Computed values

Within PBE+D3, a 2D sheet of gallium(II) sulfide (two monolayers stacked with a 180° twist, sulfur above sulfur) is found to have a calculated bandgap energy of 2.3 eV.

Within PBE+D3(BJ), monoclinic HfSnCl8 (space group P2) (1/1 superlattice) is found to have a formation energy from the elements of -1.5 eV atom⁻¹.

Within PBE, HfZrAlAsTe2 (space group Pmm2) (1 + 1 superlattice) is found to have a formation energy from the elements of -0.8 eV atom⁻¹.

Within PBEsol, orthorhombic RhNiCu (space group Imm2) is found to have a theoretical density of 10.45 g/cm^3, a mean nearest-neighbour distance of 2.538 Å, a cell length a of 2.601 Å, a b of 3.558 Å, a unit-cell edge length c of 7.728 Å and a mean separation ⟨d⟩ between rhodium and its 12 closest neighbors of 2.567 Å.

Within GW (G0W0@PBE), tetragonal Al2PAs (space group P-4m2) is found to have a calculated bandgap energy of 1.9 eV.

orthorhombic TaNbCN (space group Pmm2) (1/1 superlattice) was studied in PBE, where its compression modulus equals 300 GPa.

Within MACE-MPA-0 (machine-learned potential), rhombohedral LiBiTiSnO6 (space group R3) (1/1 superlattice) is found to have a formation energy from the elements of -2.1 eV atom⁻¹.

trigonal HfNbSi2C4 (space group P3m1) (1/1 superlattice) was studied in PET-OMat-S (machine-learned potential), where its G_Hill equals 62.47 GPa, its polycrystalline Young's modulus (Hill) equals 167.2 GPa and its highest Γ-point phonon frequency of the simulation cell equals 791.6 cm⁻¹.

monoclinic TiTaMo2 (space group C2/m) was studied in MACE-MPA-0 (machine-learned potential), where its compression modulus equals 214 GPa.

Within HSE06, a sheet of PtSe2 (two layers, turned 180°, Se over Se) is found to have an ionization potential (IP) of 5.8 eV.

Within r2SCAN, trigonal LaBiTe2F2 (space group P3m1) (1/1 superlattice) is found to have a formation energy from the elements of -2.0 eV atom⁻¹.

Within PBEsol, hexagonal Ni2PAs (space group P-6m2) is found to have a cell length a of 3.495 Å, a unit-cell edge length c of 4.907 Å, a theoretical density of 7.145 g/cm^3, a mean nearest-neighbour distance of 2.351 Å and a mean separation ⟨d⟩ between phosphorus and its 6 closest neighbors of 2.340 Å.

Within HSE06, a 2D sheet of Sb2Se2Te (two monolayers stacked with a 180° twist, selenium above selenium) is found to have a calculated bandgap energy of 1.1 eV.

Measurements on AlAs (F-43m) find a bulk modulus of 77 GPa (zincblende). B3 aluminum arsenide was studied in LDA, where its compression modulus equals 74 GPa.

Within PBEsol, 2H-WSe2 (space group P63/mmc) is found to have an electron band mass of 0.44 mₑ.

Within PBEsol, HfZrCN (space group P3m1) (3 + 3 superlattice) is found to have a density of states N(E) averaged over approximately EF ± 0.4 eV of 0.245 states/eV per atom.